Calculated properties

body-centered cubic Ni / MEAM (force field) / ΔE vs. FCC: 88.49 meV/atom
Pt (Im-3m) / r2SCAN (remark: doubtful) / ΔE vs. FCC: 100.5 meV/atom
hexagonal close-packed Al / PBEsol (remark: doubtful: it includes the strain energy of another functional's geometry) / ΔE vs. FCC: 33.89 meV/atom
hcp Cu (P63/mmc) / MACE-MPA-0 (machine-learned potential) / ΔE vs. FCC: 4.61 meV/atom